Simulation summary

Within VASP (PBE), the negatively charged NV center in cubic SiC with a side Ge atom, a back Sn atom and strain components of −1%, +2% and −2% is found to have a zero-field splitting D of 1508 MHz, a contact coupling a of ¹³C at C1 of 84.0 MHz and a dipolar coupling b of ¹³C at C1 of 21.5 MHz.
Within r²SCAN+rVV10, Hf2Bi in C2/m is found to have a net magnetic moment of 0.00 μB/atom.
Si with 10% Ge, doped with 10^20.35 cm⁻³ Ga and 10^20 cm⁻³ Sn, grown at 900 °C with 10^0 bar of hydrogen was studied in HSE (25% exact exchange in Si, 33% in Ge) defect energies with mass action, where its log10 of the holes per cm³ equals 20.35 and its supersaturation equals 0.344 eV.
BaBeS2 in No. 14 was studied in r²SCAN+rVV10, where its volume equals 22.6 Å³/atom.
Within our DFT code (PBEsol), MoSe2: monolayer MoSe2 with 1 Mo, 1 Ti and 1 H added, structure 31527f is found to have an energy from the start of -1.63 eV.
When NiF2 (P42/mnm) is measured, the band gap is 9.0 eV. Within r2SCAN, rutile nickel fluoride is found to have a computed band gap of 3.03 eV.
Within VASP (PBEsol with hybrid band edges), Si, doped with 10^20.37 cm⁻³ Ga, grown at 900 °C is found to have a log10 of the holes per cm³ of 20.35, a log10 of the solubility per cm³ of 19.47 and a supersaturation of 0.437 eV.
β-thorium silicate was studied in HSE06, where its computed least direct gap equals 7.09 eV.
Within VASP (mBJ), Ga3InAs2Sb2 at −2% strain is found to have a log10 of the direct electron Auger coefficient Cn of -27.68 cm⁶/s, a log10 of the direct hole Auger coefficient Cp of -26.60 cm⁶/s and a height of the lowest X or L valley of 0.142 eV.
Within PBE, the +2%-strained surface terminated by H2N–Si–Si(O)–OH dimers is found to have a strain and crowding energy of 0.67 eV per dimer and an ionisation energy of 4.31 eV.
Within r²SCAN+rVV10, harmonic, ThP2 in No. 11 is found to have a lowest optical phonon at Γ (negative if imaginary) by r2SCAN of 66 cm⁻¹, a highest phonon at Γ without the LO shift by r2SCAN of 352 cm⁻¹, a lowest phonon among the waves that double the cell (negative if imaginary) by r2SCAN of 44 cm⁻¹, a most imaginary phonon (negative, or 0 if there is none) by r2SCAN of 0 cm⁻¹, a top of the phonon spectrum by r2SCAN of 352 cm⁻¹ and a mean phonon frequency by r2SCAN of 192 cm⁻¹.
30-nm-thick germanium film containing 1×10²⁰ gallium atoms/cm³ on a wafer with 1×10¹⁷ phosphorus atoms/cm³ after heat treatment at 700 °C for 20 seconds was studied in VASP (r²SCAN) with the Fermi model, where its active dopant at the surface equals 10.0 10¹⁹ cm⁻³.
Substitutional Sb on the Te site (SbTe) in antifluorite lithium telluride was studied in r²SCAN, against HSE06's band edges, where its defect's donor level, below the conduction-band bottom equals 2.94 eV, its dopant's acceptor level above the valence-band top equals 1.17 eV and its defect's deepest level, from the nearer band edge equals 1.17 eV.
Within r2SCAN, Li2ZnS2 in R3m is found to have a net magnetic moment of 0.00 μB/atom.
the dimerized HO–Si(O)(O)–Si–SH surface was studied in PBE, where its strain and crowding energy equals 0.46 eV per dimer.
Within r2SCAN, AcRh6GaGe3 in No. 38 is found to have a density of 10.64 g/cm³, an energy above competing phases of 12 meV/atom, a cohesive energy of 5.33 eV/atom and a states at Fermi level of 0.38 per eV per atom.
Within r²SCAN+rVV10, LaCoC in Cmcm is found to have a density of 6.50 g/cm³, a cohesive energy of 5.76 eV/atom and a states at Fermi level of 0.45 per eV per atom.
Ba4Al2Hf2O11 in No. 194 was studied in r2SCAN, where its volume equals 14.5 Å³/atom.
Within PBE, Pa3O4N2Cl in No. 166 is found to have a net magnetic moment of 0.00 μB/atom.
Na2DyCl5 in No. 14 was studied in r²SCAN+rVV10, where its formation energy equals -2.41 eV/atom.
The (01-12) face of delafossite AgScO2 in No. 166 was studied in r²SCAN+rVV10, where its ionization energy equals 5.45 eV.
Within r2SCAN, SrSn2Br6 in No. 12 is found to have a density-of-states mass of the electrons of 0.75 mₑ, an electron mass in the lightest direction of 0.35 mₑ, an electron mass in the heaviest direction of 1.87 mₑ, an electrons' distance to the next band at their edge of 0.67 eV, a density-of-states mass of the holes of 9.40 mₑ and a hole mass in the lightest direction of 3.58 mₑ.
BeB2C2 in No. 59 was studied in r²SCAN+rVV10, where its net magnetic moment equals 0.00 μB/atom.
Experimentally, MnBr2 (P-3m1) has a density of 4.38 g/cm³ (given as specific gravity) and a cohesive energy of 3.09 eV per atom (heats of formation). MnBr2 in P-3m1 was studied in r²SCAN+rVV10, where its density equals 4.49 g/cm³ and its cohesive energy equals 3.36 eV/atom.